DFT results

Zr4C2SbS (space group No. 187)
functional: r²SCAN
lattice constant a: 3.438 Å
lattice constant c: 13.11 Å
density: 6.717 g/cm³
mean distance to the nearest neighbour: 2.463 Å
shortest distance between two atoms: 2.329 Å

Cu3AgSi2S2Se4 (space group P1)
functional: PET-OMAD-S (machine-learned potential)
volume: 19.9 Å³/atom